Computed values

[r2SCAN+SOC] Pd2B (Pnnm), at the r2SCAN equilibrium geometry, lattice constants ordered c < a < b: ballistic conductance per unit area across the (111) plane = 0.553 ×10¹⁵ S/m²
[LAK] Zr3As2 (Pnma), r2SCAN-optimized geometry with lattice parameters b < c < a: ballistic conductance per unit area across the (111) plane = 0.219 ×10¹⁵ S/m²
[r2SCAN+SOC] Pb3Zr5 (P63/mcm), r2SCAN lattice parameters and atomic positions: ballistic conductance per unit area across the (0001) plane = 0.322 ×10¹⁵ S/m², ballistic conductance per unit area across the (10-10) plane = 0.208 ×10¹⁵ S/m², ballistic conductance per unit area across the (11-20) plane = 0.212 ×10¹⁵ S/m², ballistic conductance per unit area across the (10-11) plane = 0.294 ×10¹⁵ S/m²
[r2SCAN+SOC] Al3NiY3Ge2 (P-62m), r2SCAN lattice parameters and atomic positions: ballistic conductance per unit area across the (0001) plane = 0.249 ×10¹⁵ S/m², ballistic conductance per unit area across the (10-10) plane = 0.357 ×10¹⁵ S/m², ballistic conductance per unit area across the (11-20) plane = 0.358 ×10¹⁵ S/m², ballistic conductance per unit area across the (10-11) plane = 0.313 ×10¹⁵ S/m²
[r²SCAN] In2Hg2Sr (I4/mmm), r2SCAN lattice parameters and atomic positions: ballistic conductance per unit area across the (001) plane = 0.410 ×10¹⁵ S/m², ballistic conductance per unit area across the (100) plane = 0.541 ×10¹⁵ S/m², ballistic conductance per unit area across the (110) plane = 0.527 ×10¹⁵ S/m², ballistic conductance per unit area across the (101) plane = 0.545 ×10¹⁵ S/m², ballistic conductance per unit area across the (111) plane = 0.528 ×10¹⁵ S/m²
[r²SCAN] RhBi3 (Pnma), r2SCAN structure, axes b < a < c (remark: without dispersion, so weakly bound layers or chains may lie too far apart): ballistic conductance per unit area across the (111) plane = 0.388 ×10¹⁵ S/m²
[GGA-PBEsol] Sn3Hf5 (P63/mcm), r2SCAN lattice parameters and atomic positions: ballistic conductance per unit area across the (0001) plane = 0.362 ×10¹⁵ S/m², ballistic conductance per unit area across the (10-10) plane = 0.229 ×10¹⁵ S/m², ballistic conductance per unit area across the (11-20) plane = 0.228 ×10¹⁵ S/m², ballistic conductance per unit area across the (10-11) plane = 0.325 ×10¹⁵ S/m²
[GGA-PBEsol] CuAu-type BiLi, r2SCAN lattice parameters and atomic positions: ballistic conductance per unit area across the (001) plane = 0.437 ×10¹⁵ S/m², ballistic conductance per unit area across the (100) plane = 0.750 ×10¹⁵ S/m², ballistic conductance per unit area across the (110) plane = 0.847 ×10¹⁵ S/m², ballistic conductance per unit area across the (101) plane = 0.698 ×10¹⁵ S/m², ballistic conductance per unit area across the (111) plane = 0.817 ×10¹⁵ S/m²
[LAK] Mg4BaGe3 (P4/mmm), r2SCAN lattice parameters and atomic positions (remark: its Fermi surface is small, so slight doping could change this greatly): ballistic conductance per unit area across the (001) plane = 0.0151 ×10¹⁵ S/m², ballistic conductance per unit area across the (100) plane = 0.0192 ×10¹⁵ S/m², ballistic conductance per unit area across the (110) plane = 0.0210 ×10¹⁵ S/m², ballistic conductance per unit area across the (101) plane = 0.0193 ×10¹⁵ S/m², ballistic conductance per unit area across the (111) plane = 0.0205 ×10¹⁵ S/m²
[r2SCAN+SOC] Mo (Im-3m), r2SCAN structure: ballistic conductance per unit area across the (001) plane = 1.21 ×10¹⁵ S/m², ballistic conductance per unit area across the (110) plane = 1.14 ×10¹⁵ S/m², ballistic conductance per unit area across the (111) plane = 1.19 ×10¹⁵ S/m²
[HSE] AlAuLa (Pnma), r2SCAN-optimized geometry with lattice parameters b < c < a: ballistic conductance per unit area across the (001) plane = 0.344 ×10¹⁵ S/m², ballistic conductance per unit area across the (100) plane = 0.415 ×10¹⁵ S/m², ballistic conductance per unit area across the (010) plane = 0.444 ×10¹⁵ S/m², ballistic conductance per unit area across the (110) plane = 0.432 ×10¹⁵ S/m², ballistic conductance per unit area across the (101) plane = 0.395 ×10¹⁵ S/m², ballistic conductance per unit area across the (011) plane = 0.417 ×10¹⁵ S/m²
[TASK] calcium nickel nitride (CaNiN) (P42/mmc) (remark: not checked against measurements): ballistic conductance per unit area across the (001) plane = 0.0594 ×10¹⁵ S/m², ballistic conductance per unit area across the (100) plane = 0.605 ×10¹⁵ S/m², ballistic conductance per unit area across the (110) plane = 0.748 ×10¹⁵ S/m², ballistic conductance per unit area across the (101) plane = 0.542 ×10¹⁵ S/m², ballistic conductance per unit area across the (111) plane = 0.706 ×10¹⁵ S/m², orientation-averaged ballistic conductance per unit area = 0.543 ×10¹⁵ S/m²
[TASK] half-Heusler NiMgSb (F-43m) (remark: not checked against measurements): ballistic conductance per unit area across the (001) plane = 0.699 ×10¹⁵ S/m², ballistic conductance per unit area across the (110) plane = 0.693 ×10¹⁵ S/m², ballistic conductance per unit area across the (111) plane = 0.733 ×10¹⁵ S/m², orientation-averaged ballistic conductance per unit area = 0.710 ×10¹⁵ S/m²
[HSE] VNbP (Pnma), r²SCAN geometry, b < a < c setting: ballistic conductance per unit area across the (111) plane = 0.627 ×10¹⁵ S/m²
[GGA-PBEsol] SnCdCa (P-62m), r2SCAN lattice parameters and atomic positions: ballistic conductance per unit area across the (0001) plane = 0.0916 ×10¹⁵ S/m², ballistic conductance per unit area across the (10-10) plane = 0.118 ×10¹⁵ S/m², ballistic conductance per unit area across the (11-20) plane = 0.118 ×10¹⁵ S/m², ballistic conductance per unit area across the (10-11) plane = 0.108 ×10¹⁵ S/m²
[r2SCAN+SOC] HfGeTe (P4/nmm), r2SCAN structure: ballistic conductance per unit area across the (001) plane = 0.0598 ×10¹⁵ S/m², ballistic conductance per unit area across the (100) plane = 0.304 ×10¹⁵ S/m², ballistic conductance per unit area across the (110) plane = 0.288 ×10¹⁵ S/m², ballistic conductance per unit area across the (101) plane = 0.287 ×10¹⁵ S/m², ballistic conductance per unit area across the (111) plane = 0.279 ×10¹⁵ S/m²